With optB88-vdW//rev-vdW-DF2, we obtain for the reaction HI* + O* → OH* + I* on Si-terminated Mo5Si3(110) (remark: the same calculation in rev-vdW-DF2 missed its lab check) an activation barrier from the separately adsorbed reactants of 0.26 eV.